First-principles data

Compound; Case; Method; Remark; NQCC C_Q for ¹⁷O [MHz]
amorphous GaZnO_x (Ga/Zn = 5/1); O atom (bonded to 3 Ga at 1.88 to 1.90 Å), defect-free, melt-quenched sample 8; LAK on r2SCAN geometries; "such values missed their lab check; a learned potential made the glass"; 6.25